We ran r2SCAN+rVV10 with independent particles and HSE06's gap, where absorption reaches 1 per μm on monoclinic O2Sb2Se3Sr2 [C2/m, monoclinic] (remark: by direct transitions alone, 0.14 eV above the indirect gap) and found that its photon energy at which absorption reaches 1 per μm is 1.26 eV. When tetragonal PbSbTl2 [P4/nmm, tetragonal] is calculated with PBEsol, Reuss's bound at 300 K, the Reuss bulk modulus at 300 K by PBEsol is 34.1 GPa. When NbHS2 [P63/mmc] is calculated with HSE06, the calculated least direct gap is 2.77 eV. When double perovskite Ba2CaO6Te is calculated with r2SCAN, the density is 6.01 g/cm³ and the cohesive energy is 5.18 eV/atom. Experimentally, it has a density of 6.04 g/cm³ (perovskite-type, X-ray density). When tetragonal Na4Te20Tl15 [I4, tetragonal] is calculated with r2SCAN+rVV10, the net moment is 0.00 μB per atom. We ran r2SCAN on CeMg2Si2-type As2BaPd2 and found that its energy of formation is -0.85 eV per atom. We ran r2SCAN+rVV10 on rhombohedral AsS2Tl [R-3m, rhombohedral] and found that its net moment is 0.00 μB per atom. When trigonal AcCdHSn [P3m1, trigonal] is calculated with r2SCAN+rVV10, the volume is 23.1 Å³ per atom.